First-principles data

rhombohedral nickel(II) sulfide | r2SCAN | density ρ: 5.43 g/cc | crystal binding energy relative to isolated atoms: 4.26 eV atom⁻¹ | electronic density of states at the Fermi level N(E_F): 0.38 per eV per atom [observed: density 5.374 g/cm³ (millerite, at STP), cohesive energy 4.12 eV per atom (millerite)]
Sc6PuO12 (space group R-3) | r2SCAN | density ρ: 5.23 g/cc | energy relative to the most stable decomposition products: 17 meV per atom | crystal binding energy relative to isolated atoms: 6.83 eV atom⁻¹